Calculated properties

According to DFT-r2SCAN, Lu$_3$Pd$_4$ [R$\bar{3}$] has a ρλ along the worst axis of 23.1 ×10⁻¹⁶ Ω m².
According to DFT-r2SCAN, Ca$_5$Pd$_2$Rh [Pbam] has a ρλ along the worst axis of 30.3 ×10⁻¹⁶ Ω m².
According to DFT-r2SCAN, Cu$_3$La$_2$Rh [Pmm2] has a ρλ along the worst axis of 21.4 ×10⁻¹⁶ Ω m².
At the DFT-r2SCAN level, AlMn$_2$Pt [I$\bar{4}$m2] shows a ρλ along the worst axis of 32.5 ×10⁻¹⁶ Ω m².
At the DFT-r2SCAN level, NbPt$_2$Zn [P4/mmm] shows a ρλ along the worst axis of 12.7 ×10⁻¹⁶ Ω m².
At the DFT-r2SCAN level, Ag$_3$Al$_3$Mg [R$\bar{3}$] shows a ρλ along the worst axis of 17.7 ×10⁻¹⁶ Ω m².
At the DFT-r2SCAN level, Ta3Nb2Ru [Imma] shows a ρλ along the worst axis of 11.1 ×10⁻¹⁶ Ω m².
At the DFT-r2SCAN level, Au$_7$Cs$_4$Sn$_2$ [R$\bar{3}$m] shows a ρλ along the worst axis of 68.8 ×10⁻¹⁶ Ω m².
At the r2SCAN+U+rVV10 level, I$_8$LiV$_3$ [R$\bar{3}$m] shows a ρλ along the worst axis of 171 ×10⁻¹⁶ Ω m² and a current spin polarization of 100 %.
At the DFT-r2SCAN level, Ni2Rh3 [C2/m] shows a ρλ along the worst axis of 7.60 ×10⁻¹⁶ Ω m² and a current spin polarization of -48 %.
At the r2SCAN+rVV10 level, BiSn$_4$ [R$\bar{3}$m] shows a ρλ along the worst axis of 9.27 ×10⁻¹⁶ Ω m².
At the r2SCAN+rVV10 level, BiCuSnTe$_3$ [P2$_1$/m] shows a ρλ along the worst axis of 337 ×10⁻¹⁶ Ω m².
At the DFT-r2SCAN level, Ca$_3$Ir$_2$La$_2$ [C2/m] shows a ρλ along the worst axis of 52.4 ×10⁻¹⁶ Ω m².
At the DFT-r2SCAN level, Al$_7$Fe$_5$Y [Imm2] shows a ρλ along the worst axis of 34.6 ×10⁻¹⁶ Ω m² and a current spin polarization of 22 %.
At the DFT-r2SCAN level, Al$_4$Ni$_5$Zr [P4/mmm] shows a ρλ along the worst axis of 12.5 ×10⁻¹⁶ Ω m² and a current spin polarization of 4 %.
At the DFT-r2SCAN level, Sc8RhPd2 [C2/m] shows a ρλ along the worst axis of 41.0 ×10⁻¹⁶ Ω m².
At the DFT-r2SCAN level, AlPd$_3$Sr$_2$Zn$_4$ [P$\bar{4}$m2] shows a ρλ along the worst axis of 21.1 ×10⁻¹⁶ Ω m².
At the DFT-r2SCAN level, Sc2MgPd5 [Pbam] shows a ρλ along the worst axis of 61.0 ×10⁻¹⁶ Ω m².
At the DFT-r2SCAN level, Al$_4$C$_5$Ta$_2$ [R$\bar{3}$m] shows a ρλ along the worst axis of 197 ×10⁻¹⁶ Ω m².
According to DFT-r2SCAN, AuHf$_2$Zn$_6$ [P$\bar{3}$m1] has a ρλ along the worst axis of 13.6 ×10⁻¹⁶ Ω m².
At the DFT-r2SCAN level, PdTi$_3$Zn$_2$ [P4mm] shows a ρλ along the worst axis of 111 ×10⁻¹⁶ Ω m² and a current spin polarization of -19 %.
According to DFT-r2SCAN, NbCuAuZn [P4mm] has a ρλ along the worst axis of 14.9 ×10⁻¹⁶ Ω m².
At the r2SCAN+rVV10 level, BiGaGe$_2$ [I$\bar{4}$2d] shows a ρλ along the worst axis of 130 ×10⁻¹⁶ Ω m².
According to DFT-r2SCAN, LaMo$_6$S$_4$Se$_4$ [P1] has a ρλ along the worst axis of 102 ×10⁻¹⁶ Ω m².